Simulation summary

| formula | system | method | remark | E$_{act}$ vs. separately adsorbed reactants [eV] |
|---|---|---|---|---|
| reaction HCOOH* + Cl* → HCOO* + HCl* on the Rh(111) surface | - | rev-vdW-DF2 | this method missed its lab check | 0.95 |
| the reaction Ru(acac)* + H* → Ru* + Hacac* on Ru(0001) | Hacac: acetylacetone (enol), acac: acetylacetonate | optB88-vdW//rev-vdW-DF2 | the same calculation in rev-vdW-DF2 missed its lab check | 1.82 |
| Cl ligand transfer (C5H5)TiCl3(a) + AlCl2(a) → (C5H5)TiCl2(a) + AlCl3(a) on the (110) face of Al3Ti terminated by aluminum | - | rev-vdW-DF2 | this method missed its lab check; the path may rise further; only an estimate, as no saddle converged | 0.13 |
| reaction Mo(acac)* + O* → Mo(CH3C(O)CHC(CH2)O)* + OH* on Mo(111) | acac: acetylacetonate | r2SCAN+rVV10//rev-vdW-DF2 | the same calculation in rev-vdW-DF2 missed its lab check | 0.82 |
| the reaction Ni(iPr-amd)2* + H* → Ni(iPr-amd)* + HiPr-amd* on Ni/Si-terminated NiSi(111) | HiPr-amd: N,N'-diisopropylacetamidine, iPr-amd: N,N'-diisopropylacetamidinate | optB88-vdW//rev-vdW-DF2 | the same calculation in rev-vdW-DF2 missed its lab check; the path may rise further; the barrier may be far too high, as the path may not begin at the reactant's lowest pose; only an estimate, as no saddle converged | 1.99 |
| surface reaction MoO(OH)Br$_{2}$* + H* → MoOBr$_{2}$* + H$_{2}$O* on the Si-terminated (112) surface of tetragonal MoSi$_{2}$ | - | rev-vdW-DF2 | this method missed its lab check; the surface itself rearranges; only an estimate, as no saddle converged; further bonds break past the saddle | 0.95 |
| the reaction Ir(acac)(CO)2* + H* → Ir(CO)2* + Hacac* on Ir(211) | Hacac: acetylacetone (enol), acac: acetylacetonate | optB88-vdW//rev-vdW-DF2 | the same calculation in rev-vdW-DF2 missed its lab check | 1.91 |
| Al(CH$_{3}$)$_{2}$Cl* + RhCl(CO)$_{2}$* → Al(CH$_{3}$)$_{2}$Cl$_{2}$* + Rh(CO)$_{2}$* step on the (110) surface of RhAl with mixed Al/Rh termination | - | optB88-vdW//rev-vdW-DF2 | the same calculation in rev-vdW-DF2 missed its lab check; close to its periodic image, so may depend on the cell's size; only an estimate, as no saddle converged; further bonds break past the saddle | 0.60 |
| surface reaction NH$_{3}$(ads) + F(ads) → NH$_{2}$(ads) + HF(ads) on Co/Si-terminated CoSi(100) | - | RPBE//rev-vdW-DF2 | - | 1.36 |
| reaction CH$_{2}$C(O)CH$_{2}$O* + O* → CH$_{2}$C(O)CHO* + OH* on the Cu(111) surface | - | r2SCAN+rVV10//rev-vdW-DF2 | the same calculation in rev-vdW-DF2 missed its lab check | 1.34 |
| reaction of adsorbed HI with adsorbed O to give adsorbed OH and adsorbed I on the Si-terminated (110) surface of Mo$_{3}$Si | - | RPBE//rev-vdW-DF2 | - | 0.01 |
| surface step MoF* + H* → Mo* + HF* over Si-terminated Mo$_{5}$Si$_{3}$(110) | - | r2SCAN+rVV10//rev-vdW-DF2 | the same calculation in rev-vdW-DF2 missed its lab check; the saddle is only one stage's, and another may be higher; DFT didn't follow the whole path; the saddle is mainly another motion than the bond's breaking; the top lies below the separated reactants or products | 2.48 |